Calculations on Sc2Si4O11 (P-1) with DFT (r2SCAN) yield a static dielectric constant of 8.7. With r²SCAN+rVV10, we obtain for KGaAl₂SnP₄ (R3m, No. 160) a lattice thermal conductivity in its best direction at 300 K by the Boltzmann equation in r2SCAN of 13.75 W/(m K). With DFT (r2SCAN), we obtain for the (1 1 0) facet of chalcopyrite ZnSnAs₂ a surface energy of 0.67 J/m2. Calculations on Si₄As₂O₁₁ (P1, No. 1) with DFT (r2SCAN) yield a density of 2.71 g/cm³, an energy above competing phases of 34 meV/atom and a cohesive energy of 5.75 eV/atom. Calculations on MnGeB₂O₆ (P312, No. 149) (temperature: 300) with Boltzmann equation in PET-OMat, on a structure that the potential relaxed and DFT didn't yield a share of the lattice thermal conductivity that is tunnelling between modes at 300 K by the Boltzmann equation in a learned potential of 2.90 %, a share of the heat-carrying phonons' scattering that is by four-phonon collisions at 300 K by the Boltzmann equation in a learned potential of 3.6 %, a free path beyond which half of the heat is carried at 300 K by the Boltzmann equation in a learned potential of 34.0 nm, a lattice thermal conductivity along a at 300 K by the Boltzmann equation in a learned potential of 9.67 W/(m K), a lattice thermal conductivity along b at 300 K by the Boltzmann equation in a learned potential of 9.67 W/(m K) and a lattice thermal conductivity along c at 300 K by the Boltzmann equation in a learned potential of 7.37 W/(m K). Calculations on CaIn2As2Se2S2 (R-3m) with HSE06 with spin-orbit coupling yield a band gap by HSE06 with spin-orbit coupling of 0.00 eV and an inversion energy by HSE06 (negative if inverted) of -0.09 eV. Calculations on TiSn₂O₆ (P4₂/mnm, No. 136) (temperature: 300) with Boltzmann equation in r²SCAN yield a mean lattice thermal conductivity at 300 K by the Boltzmann equation in r2SCAN of 18.69 W/(m K), a lattice thermal conductivity in r2SCAN at 300 K in the worst direction of 17.6 W/(m K), a ratio of the best direction's lattice thermal conductivity to the worst's at 300 K by the Boltzmann equation in r2SCAN of 1.19, a mean width of the phonons, as a share of their frequency, at 300 K by the Boltzmann equation in r2SCAN of 1.43 % and a share of the lattice thermal conductivity that is tunnelling between modes at 300 K by the Boltzmann equation in r2SCAN of 2.85 %. Calculations on Ge₃Si₄H₂Se₃Cl₆ (P2₁/c, No. 14) with r²SCAN+rVV10 yield a volume of 25.1 Å³/atom. Calculations on Cs₂HgGeTe₄ (Fddd, No. 70) with r²SCAN+rVV10 yield a shear modulus of 6 GPa and a Young's modulus of 15 GPa. Calculations on Ba₃BN₃ (Cmcm, No. 63) with DFT (r2SCAN) yield a density of 5.24 g/cm³ and an energy above competing phases of 4 meV/atom. With DFT (r2SCAN), we obtain for Rh₆Sn₅Bi (P-6, No. 174) a formation energy of -0.40 eV/atom. With r²SCAN, at 0 K, by one route, we obtain for γ-Bi₂MoO₆ a spontaneous polarisation of 82.9 μC/cm². With DFT (r2SCAN), we obtain for the (1 3 0) facet of HgBe₄Te₅ (I-4, No. 82) a surface energy of 0.46 J/m2. Calculations on Se₂S (P2₁/c, No. 14) with r²SCAN, without spin-orbit coupling, averaged at 300 K, over all directions yield a mean hole mass of 1.41 mₑ. Calculations on Ga₅As₅H₅I₂BrCl₂ (P3m1, No. 156) with HSE06+D3 yield a magnetic moment of 0.00 μB/atom. Calculations on FeRuP₈ (P-1, No. 2) with DFT (r2SCAN) yield a shear modulus of 95 GPa and a Young's modulus of 232 GPa.